Calculated properties

With r2SCAN meta-GGA, we obtain for the scandium tin sulfide Sc4SnS3 in Pnnm a formation enthalpy of -1.6 eV atom⁻¹. With r2SCAN+U, we obtain for the bismuth iron oxide Bi4Fe8O19 in P2/m a formation enthalpy of -1.5 eV atom⁻¹. With r2SCAN+rVV10, we obtain for CdMgSiS4 in I-4 a shear modulus of 21 GPa and a modulus of elasticity of 55 GPa. Calculations on the (10-12) surface of Th2O2Se in P-3m1 with r2SCAN meta-GGA yield a surface energy γ of 0.9 J/m². Calculations on the manganese hafnium oxide MnHfO3 in R-3 with r2SCAN meta-GGA yield a V/N of 12 Å³/atom. Calculations on CdCu2Ge3S8 in C2 with r2SCAN meta-GGA yield a magnetic moment of 0.0 μB per atom. With HSE06 hybrid DFT, we obtain for V2Ni2CuLiO8 in C2/m a calculated lowest direct bandgap of 2.89 eV. Calculations on In2HfSiTe in P4/nmm with r2SCAN+rVV10 yield a formation enthalpy of -0.5 eV atom⁻¹. With r2SCAN+rVV10, we obtain for the barium gold iodide Ba10Au3I17 in P21/m a formation enthalpy of -1.9 eV atom⁻¹. Calculations on NaKB2Te2O10 in C2 with r2SCAN meta-GGA yield a calculated band gap Eg of 2.3 eV. With a search for hops corrected in HSE06 (with a learned potential, which alone relaxed some or all structures), we obtain for scandium borate in C2/c (ion: Cu, by: interstitial, directions: 1) (remark: here with no correction for the supercell's size) a HSE06 diffusion barrier for interstitial copper along the most favourable path of 1.80 eV. Calculations on the indium titanium oxide In2TiO2 in C2/m with r2SCAN meta-GGA yield a shear modulus of 20 GPa and a modulus of elasticity of 53 GPa. Calculations on TaSbO5 in P21/c with r2SCAN meta-GGA yield a bulk modulus B0 of 143 GPa. Calculations on intermetallic Pt6AlSn5 in P-62m with r2SCAN meta-GGA yield a magnetic moment of 0.0 μB per atom. With r2SCAN meta-GGA, we obtain for Ta4Ti6Sc3NaNS25 in P3 a formation enthalpy of -1.5 eV atom⁻¹. Calculations on CuRu2O6 in P-1 with r2SCAN+U yield a formation enthalpy of -1.0 eV atom⁻¹.